hexagonal WC in P-6m2 | r2SCAN+rVV10 | net magnetic moment μ: 0.00 μB/atom
CdCl2 in I41/amd | r2SCAN+D4 | net magnetic moment μ: 0.00 μB/atom
Ta5Ba3N10 in C2/m | PBE | net magnetic moment μ: 0.00 μB/atom
Rb2CF6 in I-42m | r2SCAN | net magnetic moment μ: 0.00 μB/atom
CaNaSb3O9 in R-3 | PBEsol | net magnetic moment μ: 0.00 μB/atom
RuCaSi in Pnma | r2SCAN | net magnetic moment μ: 0.00 μB/atom
Zr3Mg2 in P-3m1 | r2SCAN+rVV10 | net magnetic moment μ: 0.00 μB/atom
Al2Rh4BaAs2 in I4/mmm | r2SCAN | net magnetic moment μ: 0.00 μB/atom
Hg2GeO4 in C2/c | r2SCAN | net magnetic moment μ: 0.00 μB/atom
Al6HoGd in P-6m2 | r2SCAN (remark: 4f moments left out) | net magnetic moment μ: 0.00 μB/atom
Nb3Ti2Si3 in P63/mcm | r2SCAN (remark: the magnetic order is undecided) | net magnetic moment μ: 0.11 μB/atom
InPt2Mg in Fm-3m | r2SCAN | net magnetic moment μ: 0.00 μB/atom